Calculated properties

Calculations on rhombohedral ordered Ba0.5Sr0.5O [R-3m] with DFT (r2SCAN) (remark: no self-trapped carrier was found) yield an electron self-trapping energy of 0.00 eV. With r2SCAN+rVV10, we obtain for orthorhombic GeSe2Y3 [Immm] a formation enthalpy of -1.84 eV/atom. Calculations on Ga4SnSb2Te [I-42m] with hybrid DFT (HSE06) yield a calculated smallest valence-to-conduction band separation at the same k-point of 0.79 eV and a calculated band gap with SOC of 0.57 eV. With DFT (r2SCAN), we obtain for hexagonal In4Pt4Y [P63/mmc] a compression modulus of 132 GPa. Calculations on orthorhombic FNSi [Pmn21] with r2SCAN+rVV10 yield a net magnetic moment μ of 0.00 μ_B/atom. With DFT (r2SCAN), we obtain for the (0001) surface of CaMg2Bi2 [P-3m1] a surface energy per unit area of 0.54 J m-2. Calculations on a (111) slab of orthorhombic B6La3Ru8 [Fmmm] with DFT (PBEsol) yield a work function Φ of 3.42 eV. Calculations on C38-type AlGeMn (double counting: fixed, kelvin: 600, wavelength: 633) with r2SCAN+DMFT at 600 K with a fixed double counting, paramagnetic, from the conductivity under 0.5 eV yield a DMFT plasma frequency from the optical conductivity below 0.5 eV of 2.74 eV. Calculations on the (100) surface of K2HgGeTe4 [I-42m] with DFT (r2SCAN) yield a surface energy per unit area of 0.21 J m-2. Calculations on rhombohedral GaMgO4Sc [R3m] with DFT (r2SCAN) yield a formation enthalpy of -2.95 eV/atom. Calculations on a (201) slab of tetragonal BaPt2S3 [P41212] with DFT (r2SCAN) (remark: may be polar) yield a surface energy per unit area of 0.91 J m-2. Calculations on tetragonal HfScSn [P4/nmm] with DFT-LDA yield an average volume per atom of 21.9 Å3/atom. Calculations on D023 MnPd3 with DFT (r2SCAN) yield a shear modulus G of 55 GPa and a Young's modulus (Y) of 149 GPa. Calculations on monoclinic Ca5Si2 [C2/c] (spin-paired calculation) with DFT (r2SCAN) yield an average volume per atom of 30.6 Å3/atom. Calculations on tetragonal LiNd2Si2 [P4/mbm] with DFT (r2SCAN) (remark: 4f levels left out) yield a calculated electronic band gap of 0.00 eV. With r2SCAN+rVV10, we obtain for IrSi3P3 [P1] a compression modulus of 149 GPa. With hybrid DFT (HSE06), we obtain for CaPb3Te4 [Pm-3m] a calculated smallest valence-to-conduction band separation at the same k-point of 1.25 eV and a calculated band gap with SOC of 0.29 eV. Calculations on monoclinic HfSe4Te [P2/m] with r2SCAN+rVV10 yield an average volume per atom of 26.8 Å3/atom. Calculations on a (100) slab of cubic CTi2 [Fd-3m] with DFT (r2SCAN) yield a NH3 adsorption energy ΔE_ads in the molecular state from r2SCAN of -0.89 eV. Calculations on a (010) slab of monoclinic MoTaTi4 [C2/m] with DFT (r2SCAN) yield a surface energy per unit area of 2.12 J m-2. Calculations on monoclinic Na2O3V [C2/m] with DFT (r2SCAN) yield a formation enthalpy of -2.29 eV/atom. Calculations on monoclinic BiGaI10O30Rb4 [C2] with r2SCANh yield a formation enthalpy of -0.70 eV/atom. Calculations on monoclinic AsGe23O48 [C2] with r2SCANh yield a formation enthalpy of -1.72 eV/atom. With DFT (r2SCAN), we obtain for orthorhombic In2S4Te [Pmma] a net magnetic moment μ of 0.00 μ_B/atom. Calculations on rhombohedral Hf3Li4S8 [R-3m] with r2SCAN+rVV10 yield a formation enthalpy of -1.73 eV/atom. Calculations on SrMg2N2 [P-3m1] with DFT (r2SCAN) yield a r2SCAN high-frequency relative permittivity of 5.35. Calculations on a (102) slab of orthorhombic AsRhTb [Pnma] with DFT (r2SCAN) yield a work function Φ of 3.09 eV. Calculations on monoclinic AsBi31Ca16O64 [Cm] with r2SCAN+rVV10 yield an average volume per atom of 16.9 Å3/atom. Calculations on tetragonal ordered HgTe0.75Se0.25 [I-42m] with r2SCAN+rVV10 yield an average volume per atom of 33.2 Å3/atom. Calculations on tetragonal Al2Au7Zn [I4/mmm] with DFT (r2SCAN) yield a net magnetic moment μ of 0.00 μ_B/atom. With DFT (r2SCAN), we obtain for hexagonal PdTl [P63/mmc] an average volume per atom of 21.6 Å3/atom. Calculations on a (010) slab of orthorhombic Ag2S2SeSn [Imm2] with r2SCAN+rVV10 yield a work function Φ of 5.25 eV.